Computed values

With r²SCAN, we obtain for CaNbO2N [Pmc21] a maximum longitudinal piezoelectric coefficient e$_{33}$* of 4.25 C m⁻², a highest longitudinal piezoelectric charge constant d of 25.5 pC/N, a maximum shear piezoelectric charge constant of 47.7 pC/N, an absolute hydrostatic piezoelectric constant d$_h$ of 19.5 pC/N, a longitudinal g$_{max}$ of 57.3 mV m/N and a largest squared electromechanical coupling coefficient for thickness vibration of 20.1 %.
Calculations on SrFeP2O7 [P21/c] (at 300 K) with r2SCAN+U yield a cubic anharmonic force as a percentage of the harmonic force at classical thermal displacements of 13, a percent of heat-carrying phonon scattering due to four-phonon processes of 8 and a wave-like tunneling share of κ$_L$ in percent of 17.